First-principles data

Within r2SCAN, Zn₃MgTe₄ (space group #121) is found to have a net spin moment of 0.00 Bohr magnetons per atom.
GdPdBi (space group F-43m) was studied in r2SCAN, where its net spin moment equals 0.00 Bohr magnetons per atom.
Within r2SCAN, TaSr₃LiO₆ (space group #167) is found to have a net spin moment of 0.00 Bohr magnetons per atom.
Within HSE06, CuGeAsTe (space group #31) is found to have a net spin moment of 0.00 Bohr magnetons per atom.